HfSiO4 [I41/amd], vacancy–H complex (V_O–H_i), charge -3
functional: r2SCAN meta-GGA
remark: such values missed their lab check
ΔEB(O 1s) w.r.t. perfect bulk (initial-state approx., 1 atom, 2.3 Å from defect center): -1.39 eV
ΔEB(O 1s) w.r.t. perfect bulk (initial-state approx., 1 atom, 2.5 Å from defect center): -0.96 eV
oxygen 1s initial-state core-level shift (CLS) in binding energy with respect to the pristine crystal, for the one atom with the lower value among 2 inequivalent types 2.6 Å from the center of the defect: -1.49 eV
initial-state chemical shift of the oxygen 1s binding energy, referenced to the perfect lattice, for the atom with the higher value of 2 distinct kinds lying 2.6 Å from the centre of the defect: -1.01 eV
ΔEB(O 1s) w.r.t. perfect bulk (initial-state approx., 1 atom, 2.7 Å from defect center): -1.13 eV
oxygen 1s initial-state core-level shift (CLS) in binding energy with respect to the pristine crystal, for the one atom with the lower value among 2 inequivalent types 2.9 Å from the center of the defect: -1.11 eV

MoN [Pnma], dissolved V, rich limits set by the pure elements or spontaneous vacancies, ignoring other compounds
functional: optB86b-vdW on r²SCAN geometries
remark: not checked against measurements; the perfect host can distort, which makes this less sure; this route is in doubt
activation energy for interstitial diffusion at equilibrium under Mo-rich conditions, referenced to the most stable site: 8.84 eV
activation energy for interstitial diffusion at equilibrium under N-rich conditions, referenced to the most stable site: 9.92 eV

wurtzite ZnO [P63mc], N on O's site next to a vacancy of Zn, net spin 1 μB at charge 0 and 2 μB at charge -1, in a metastable form at charge 0
functional: DD-r²SCAN
remark: one charge is never the lowest (negative U); may be a broken-symmetry spin state; the carrier's state changes on the way, so the curve is extrapolated; the carrier changes its orbital on the way; from an extrapolated curve; such barriers missed their lab check, and real ones can be far lower
classical barrier for electron capture at charge state 0 (configuration-coordinate diagram): 0.28 eV

reaction Ni(EtCp)2* + H* → Ni(EtCp)* + EtCpH* on Ni/Si-terminated NiSi(010) (axes b < a < c), EtCpH: 1-ethylcyclopentadiene
functional: RPBE//rev-vdW-DF2
remark: this method puts whole depositions too far uphill; may include a sideways shift of the top layer, which this method favours
reaction energy at infinite separation of the adsorbed species: -1.69 eV

Al6Re [Cmcm], O–vacancy complex (O_i–V_Al), vacancy on the 8f Al site, in a hole beside the vacant site
functional: RPBE + defect scattering theory
remark: not checked against measurements; only the initial slope, as a whole at.% may add far less
direction-averaged residual resistivity per atomic percent in the dilute limit: 74.6 μΩ cm per at.%

Mg at the Σ9 (221)[1-10] symmetric tilt grain boundary in fcc Ir, most stable site, one solute atom per 0.89 nm²
functional: r2SCAN meta-GGA
d_min(Mg-Ir) at the Mg solute: 2.69 Å
atoms-in-molecules (AIM) charge of the Mg solute atom: 1.65 e
magnesium solute atomic volume from Voronoi analysis: 14.6 Å^3

HCHO adsorbed on the Ru(0001) surface precovered with 11.8 × 10^14 F atoms/cm², 1.02 nm² cell
functional: optB88-vdW//rev-vdW-DF2
remark: the same calculation in rev-vdW-DF2 missed its lab check on clean surfaces
E_ads (negative if bound): -1.25 eV
E_ads − E_ads(clean surface), positive if weaker: 0.11 eV

α-cristobalite SiO2(101) surface with 4.9 single silanol groups/nm², reaction Sn-O-H* + LaCp3 → Sn-O-La(C5H5)2* + CpH (next cycle's ligand exchange; following O-H* + SnCl4 → O-SnCl3* + HCl and then O-SnCl3* + H2O → O-SnCl2(OH)* + HCl and then O-SnCl2(OH)* + H2O → O-SnCl(OH)2* + HCl and then O-SnCl(OH)2* + H2O → O-Sn(OH)3* + HCl; the grafted Sn is bonded to one O and one OH of the surface), 1.63 nm² cell
functional: transition-state theory on HSE06-D3(BJ)//r²SCAN+rVV10
remark: r2SCAN+rVV10 missed its lab check on barriers; the products lie above the transition state; the starting surface has a lower form
base-10 log of the elementary-step rate constant, in s⁻¹, from the adsorbed initial state at 100 °C: 2.2
base-10 log of the elementary-step rate constant, in s⁻¹, from the adsorbed initial state at 200 °C: 4.4
base-10 log of the elementary-step rate constant, in s⁻¹, from the adsorbed initial state at 300 °C: 5.8
base-10 log of the elementary-step rate constant, in s⁻¹, from the adsorbed initial state at 400 °C: 6.8

H-passivated Si(111), reaction Cl(g) + H* → HCl(g) (abstraction by a radical) at a surface Si atom, 1.15 nm² cell
functional: HSE06-D3(BJ)//r²SCAN+rVV10 with a ωB97M-V cluster correction
remark: r2SCAN+rVV10 missed its lab check on barriers; a lower path may exist; a state is metallic, and so sensitive to the k-mesh; its electronic state is in doubt; other bonds change too; the surface has already gained unpaired spins
energy barrier relative to the adsorbed reactants: 1.02 eV

zinc-blende SiGe [F-43m], Se on Si's site, an ordered alloy, charge +1, spin 1/2, about Td symmetry, nucleus: Si with 4 Ge at 2.40 Å, 5.92 Å from the atom with the most spin, mean of 12 alike
functional: r²SCAN on HSE06 geometries
remark: the isotropic part lacks core polarization
²⁹Si isotropic hyperfine coupling constant: -13.7 MHz
²⁹Si anisotropic hyperfine parameter b (with A∥ = a + 2b): -0.70 MHz

Ge, Bi–P complex (Bi_Ge–P_Ge), at the measured lattice, charge +1, spin 1/2, about Cs symmetry, nucleus: Ge with 3 Ge at 2.43 Å and 1 Bi at 2.70 Å, 4.48 Å from the atom with the most spin
functional: r²SCAN on HSE06 geometries
remark: this charge is never the stable one; rough, as it's sensitive to the k-mesh; the isotropic part lacks core polarization
isotropic hyperfine coupling A_iso of the ⁷³Ge nucleus: -3.44 MHz
anisotropic ⁷³Ge hyperfine coupling constant b (A∥ = a + 2b): -3.45 MHz

2H-WSe2, O–Ta complex (O_Se–Ta_W), 2H polytype, at the measured lattice, charge -1, atom: Ta with 1 O at 2.08 Å and 5 Se at 2.56 to 2.57 Å, part of the defect
functional: PBEsol ΔSCF on r²SCAN geometries
remark: such values missed their lab check, which had only other elements; the frozen core may make Ta's shifts 10 to 20% too large
ΔEB(Ta 4f) relative to Ta_W (q = -1): 0.26 eV

AlHCl* → AlCl* + H* on the Al-terminated Ni2Al3(10-11) surface
functional: optB88-vdW//rev-vdW-DF2
remark: the same calculation in rev-vdW-DF2 missed its lab check
activation energy from the adsorbed reactant: 0.33 eV

a single Mg adatom at an A step (with a square microfacet) of Ti(0001)
functional: DFT (PBEsol)
E_step − E_terrace (adatom at the lower step edge): -0.267 eV

AlSb (F-43m) with O on 1.56% of the Sb sites (2.7×10²⁰ cm⁻³), periodic array of neutral dopants, at the undoped r2SCAN+rVV10 lattice, site symmetry 3m, no spin-orbit coupling
functional: TASK on r²SCAN geometries
remark: not checked against measurements
total moment μ_tot per dopant: 1 Bohr magnetons
local spin moment m_O: 0.03 Bohr magnetons
magnetic moment on the atoms neighboring O: 0.21 Bohr magnetons

InGaZnO4 [P2/m], F on O's site next to interstitial F, with its cations ordered, on the O site with 2 Ga + 2 Zn neighbours at a mean 1.99 Å, net spin 1 μB at charge +1 and 0 μB at charge 0
functional: HISS + one-dimensional multiphonon theory with HSE06 coupling
remark: other routes probably dominate; such values missed their lab check badly, and real capture can be far faster
σn (direct multiphonon, 300 K, q = +1): 2.1e-18 cm²

Zn_Ta in ε-TaN(10-11) (N termination, site depth 0.9 Å)
functional: r²SCAN+rVV10 on rescaled rev-vdW-DF2 geometries
remark: the same calculation in rev-vdW-DF2 missed its lab check on pure metals
substitution energy E_sub (Zn on the Ta site, elemental solid reference states): 2.28 eV
energy of the impurity at this site relative to the same kind of site 3.3 Å deep (negative means more stable here): -1.30 eV

antipolar orthorhombic (Pbca) ZrO2 co-doped with 6.25 cat.% La and 6.25 cat.% Ta, clamped to the polar phase's (001) plane at 0% biaxial strain, in its own lowest orientation, one quasi-random Zr28La2Ta2O64 cell
functional: r²SCAN+rVV10
effective number of nearest neighbors of O: 3.3
mean bond length at O sites: 2.147 Å

gaseous MgCp, name: (cyclopentadienyl)magnesium
functional: G0W0@ωB97X-D3(BJ)//ωB97X-D3(BJ)
remark: not checked against measurements
ionization energy of occupied level 7, counted from the highest, degenerate levels grouped: 17.9 eV
ionization energy of occupied level 8, counted from the highest, degenerate levels grouped: 22.4 eV
ionization energy of occupied level 9, counted from the highest, degenerate levels grouped: 26.9 eV

cubic Y2O3 [Ia-3], Hf–N complex (Hf_Y–N_O), charge -1, spin 1/2, on the Y site with 6 O at a mean 2.28 Å, about C1 symmetry, nucleus: Y with 6 O at 2.25 to 2.38 Å, 3.8 Å from the atom with the most spin
functional: DD-PBE0 on HSE06 geometries
net spin within the atom's Voronoi cell: 0.129 electrons

orthorhombic Sb2S3, interstitial Mo atom (Mo_i)
functional: HSE06 hybrid DFT
remark: a lower state may be missing; less sure for a partly filled d or f shell; a charge may not be stable; an unsure finite-size correction; this method missed its lab check
(+6/+5) transition level above the valence band: 0.24 eV
(+6/+5) transition level below the conduction band: 1.60 eV

amorphous In-Ga oxide (In:Ga = 3:1), O atom (bonded to 2 In and 1 Ga; 3.27 Å from the defect) at an O vacancy (charge 0; the missing O was bonded to 3 In and 1 Ga; nearest metals In at 1.7 Å, In at 2.0 Å, Ga at 2.4 Å, In at 2.7 Å and In at 3.6 Å)
functional: r2SCAN meta-GGA
remark: not checked against measurements; a learned potential made the glass; with the core hole its sign may differ
initial-state contribution to the O 1s binding energy shift from the average over O atoms in the defect-free film: -0.31 eV
initial-state O 1s core-level binding energy shift relative to the same atom in the defect-free structure: -0.07 eV

rutile (TiO2), Tc-on-Ti substitution (Tc_Ti), net spin 2 μB at charge -1 and 3 μB at charge -2
functional: HISS
remark: a lower electronic state was found; depends on the cell's size; from an extrapolated curve; such values missed their lab check
E(q = -2, Req of q = -1) − E(q = -2, Req of q = -2): 1.05 eV
Huang–Rhys factor S for relaxation in charge state -2 from the geometry of charge state -1: 16

OH- and H-passivated Si(100)-2×1 with one of each per dimer, lined up on opposite sides of the dimer row, reaction O-H* + O-SiH2(NEt2)* → (O)2SiH2* + HNEt2 (later ligand exchange; following O-H* + SiH2(NEt2)2 → O-SiH2(NEt2)* + HNEt2; the grafted Si is bonded to one O of the surface), 1.18 nm² cell
functional: HSE06-D3(BJ)//r²SCAN+rVV10
remark: its k-points omit Γ, so the gap may be too wide; may be largely strain
calculated final-state band gap Eg of the thin slab (with surface states, without any gas-phase product): 2.00 eV
vacuum-aligned highest occupied eigenvalue of the slab in the final state without any gas-phase product: -5.43 eV
lowest unoccupied orbital energy of the slab on the vacuum scale after the step, once any gaseous product has left: -3.44 eV